Computed values

[DFT-r2SCAN] Ba2CoN2 in C2/m, (010) surface, 8.4 Å film (remark: doubtful: the cell isn't fully relaxed): work function φ = 2.47 eV
[DFT-HSE06] Au2 Bi2 In1 Sb1, (11-20) film, about 9 Å thick (on the ordered crystal's own axes), with Sn for the outermost In: work function φ = 4.27 eV
[DFT-PBEsol] (1 1 0) Al1 Ca4 Zn1 surface in P4/mmm, 10.4 Å film: work function φ = 3.01 eV
[rMS-RPBEl] Mg4IrPtSi2 in P-6m2, (11-20) surface, 6.3 Å film: work function φ = 3.99 eV
[DFT-HSE06] RhPtGe2 in Pmn21, (010) surface, 16.6 Å film: work function φ = 4.72 eV
[HSE12s] (0 1 0) La5 Ru1 Sn2 surface in Pbam, 6.2 Å film: work function φ = 2.84 eV
[DFT-HSE06] (0001) Mg1 Ni3 surface in P63/mmc, 4.1 Å film (remark: doubtful): work function φ = 3.77 eV
[r²SCAN+SOC] (11-20) Ba1 Ca2 Ga2 Zn2 surface in R-3m, 11.4 Å film: work function φ = 3.18 eV
[DFT-r2SCAN] NiGe in P4/nmm, (001) surface, 14.4 Å film: work function φ = 4.75 eV
[DFT-r2SCAN] iridium monoboride (IrB), (11-20) film, about 14 Å thick: work function φ = 5.39 eV
[r²SCAN+SOC] (1 1 0) ordered Zr0.75Ti0.25Rh surface in P4/mmm, 11.0 Å film: work function φ = 4.00 eV
[DFT-HSE06] (1 0 0) Cu5 Sn1 surface in Cmmm, 5.7 Å film: work function φ = 4.55 eV
[DFT-HSE06] (1 1 0) Ag1 Hf1 Zr4 surface in P4/mmm, 6.6 Å film: work function φ = 3.76 eV
[DFT-r2SCAN] (11-20) As1 Ga1 Hf4 N2 surface in P-6m2, 6.6 Å film: work function φ = 3.44 eV
[DFT-r2SCAN] (0 0 1) Ca1 Cu2 Mg2 surface in C2/m, 10.0 Å film: work function φ = 3.32 eV
[DFT-PBEsol] (1 1 1) N1 Ni8 surface in Fm-3m, 16.4 Å film: work function φ = 5.36 eV
[HISS] (1 1 0) Nb1 Pt2 surface in Immm, 6.8 Å film: work function φ = 4.84 eV
[vdW-DF-C09] iron (Fe) in Fm-3m, (0 0 1) slab, 3.4 Å film: work function φ = 4.66 eV; vs experiment: Fe (Im-3m): work function 4.4 eV ((001) face, approximate value)
[DFT-PBEsol] (11-20) ordered Nb2BSn0.5Ge0.5 surface in P-6m2, 6.5 Å film: work function φ = 4.07 eV
[PBEsol+SOC] (1 1 0) face-centered cubic zirconium surface, 14.2 Å film: work function φ = 3.35 eV; vs experiment: Zr (P63/mmc): work function 4.05 eV (thermionic)
[DFT-r2SCAN] SrAl, (10-10) film, about 12 Å thick, with Zn for the outermost Al: work function φ = 2.65 eV
[DFT-r2SCAN] (10-10) Ag1 Ba2 surface in P-3m1, 8.2 Å film: work function φ = 2.26 eV
[DFT-r2SCAN] (1 1 0) Co1 Hf1 Rh1 Sc1 surface in F-43m, 4.5 Å film: work function φ = 3.81 eV
[DFT-HSE06] (10-10) Ni1 Sn1 surface in P6/mmm, 10.6 Å film: work function φ = 4.49 eV